Compound  Space group  Case  Method  Remark  Result  measured
cubic Cs2SnH6 (cesium tin hydride)  Fm-3m, no. 225  -  HSE06  -  calculated E_g (direct) 3.11 eV  -
rhombohedral Rh2Sn3S3 (rhodium tin sulfide)  R-3, no. 148  wavelength: 980, thickness: 1500, diameter: 20, bias: 2, gap: HSE06, bands: hse06  HSE06, with r2SCAN's spin-orbit correction  -  calculated band gap energy E_g of the photodiode material 1.01 eV  -
monoclinic Na2CN2  C2/m, no. 12  -  r2SCAN  -  electronic contribution to the dielectric constant 2.64; min. optical phonon freq. 135 cm⁻¹; ω_max(Γ) with LO–TO splitting 2159 cm⁻¹; Pekar factor 1/ε_∞ − 1/ε_0 0.213  -
tetragonal TaWSi4 (tantalum tungsten silicide)  P4/nmm, no. 129  (106) slab  r2SCAN  -  workfunction 4.38 eV  -
monoclinic NbTe3 (niobium telluride)  P21/m, no. 11  -  vdW-DF3-opt2  -  formation energy per atom -0.32 eV per atom  -
trigonal Cs2PtC18H18Cl6  P-3m1, no. 164  -  r2SCAN+rVV10  -  shear modulus 31 GPa; Young's modulus of elasticity 76 GPa  -
hexagonal LiPdAs (lithium palladium arsenide)  P63/mmc, no. 194  -  r2SCAN  -  incompressibility 97 GPa  -
tetragonal K2RuSn4 intermetallic  I4/mcm, no. 140  -  r2SCAN  the magnetic order is undecided  total magnetic moment per atom 0.06 Bohr magnetons per atom  -
tetragonal Mg6Nb2Zn intermetallic  P4/nmm, no. 129  (001) slab  r2SCAN+rVV10  -  surface energy per unit area 0.85 J/m^2  -
orthorhombic Rb2AuAs (rubidium gold arsenide)  Cmcm, no. 63  -  r2SCAN+rVV10  without LO-TO splitting  highest Γ-point phonon frequency 209 cm⁻¹  -
hexagonal TmSiO  P63mc, no. 186  (0001) slab  r2SCAN  -  surface energy per unit area 1.15 J/m^2  -
monoclinic Ir4GeSi3  Pm, no. 6  -  r2SCAN  -  volume per atom 14.5 A^3/atom  -
monoclinic Li2BeSiO4  P21/c, no. 14  -  r2SCAN  -  incompressibility 115 GPa  -
trigonal MgZnBe4N4 (magnesium zinc beryllium nitride)  P-3m1, no. 164  -  r2SCAN  -  volume per atom 7.6 A^3/atom  -
tetragonal TaBeB (tantalum beryllium boride)  I41md, no. 109  -  r2SCAN  -  incompressibility 255 GPa  -
orthorhombic Mn7IrO16 (manganese iridium oxide)  Cmmm, no. 65  -  r2SCAN+U  -  incompressibility 234 GPa  -
orthorhombic Sc3S4 (scandium sulfide)  Cmmm, no. 65  -  r2SCAN  -  transport spin polarisation P_t (negative for minority spin) 0.00 %; min. plasma freq. over all directions 3.27 eV; maximum plasma frequency over all directions 3.95 eV; ρλ product 23.3 10⁻¹⁶ Ω m²; ρ_0λ along the optimal transport axis 21.3 10⁻¹⁶ Ω m²; resistivity times electron mean free path along the axis where the product is largest 27.4 10⁻¹⁶ Ω m²  -
MgAl4Ti5N10  P3m1  (01-13) surface  r2SCAN  -  surface energy per unit area 2.42 J/m^2  -
orthorhombic HfTi5O12 (hafnium titanium oxide)  Cmmm, no. 65  -  an independent-particle absorption spectrum (r2SCAN, shifted to HSE06's gap)  -  calculated energy of the absorption threshold above the fundamental gap 0.52 eV; double refraction for 589 nm light 0.206; RI at 589 nm 2.47  -
rhombohedral LiCu2Bi7Sb2 (lithium copper bismuth antimonide)  R3m, no. 160  -  r2SCAN+rVV10  -  total magnetic moment per atom 0.00 Bohr magnetons per atom  -
orthorhombic RbTcN2 (rubidium technetium nitride)  Cmce, no. 64  spin-orbit: if heavy  r2SCAN with the coupling to phonons  -  electronic heat capacity coefficient calculated with r2SCAN, after any correction for spin-orbit interaction 1.75 mJ/(mol K²)  -
RuRh3  R-3m  (10-11) surface  PBEsol  -  surface energy per unit area 2.83 J/m^2  -
orthorhombic PbMnVO5 (lead manganese vanadium oxide)  Pbam, no. 55  -  r2SCAN  -  volume per atom 12.4 A^3/atom  -
β-RuP4  P-1, no. 2  -  r2SCAN  -  shear modulus 116 GPa; Young's modulus of elasticity 280 GPa  -
orthorhombic Cu2MoO4 (copper molybdenum oxide)  Ibam, no. 72  -  r2SCAN+U  -  volume per atom 13.3 A^3/atom  -
monoclinic Al4SiO8  C2/m, no. 12  -  HSE06  -  calculated bandgap 6.63 eV  Al4SiO8 (mullite, Pbam): band gap 7.7 eV (single crystal, 2:1-mullite)
orthorhombic YTa2O5N  Pna21, no. 33  (210) slab  r2SCAN  -  surface energy per unit area 1.29 J/m^2  -
monoclinic Se8S  C2, no. 5  -  r2SCAN+rVV10  -  calculated bandgap 1.00 eV  -
orthorhombic (NO)(BF4)  P212121, no. 19  (211) slab  r2SCAN+D3  -  surface energy per unit area 0.22 J/m^2  -
VRe  Pm-3m  -  r2SCAN  -  second-largest principal plasma energy ħω_p as a fraction of the largest 1; fraction of incident solar radiation absorbed by a flat surface 38 %; daylight transmittance at a film thickness of 10 nm 16 %; −Re(ε)/Im(ε) at a wavelength of 633 nm 0.00; reflectivity R(λ = 633 nm) 53 %; polarization-dependent reflectance difference (633 nm) 0 points  -
GeSi2As3  P63/mcm  -  TASK  -  calculated bandgap 0.75 eV  -
monoclinic Ag2Zn2Fe(PO4)3  Cc, no. 9  -  r2SCAN+U  -  volume per atom 11.1 A^3/atom  -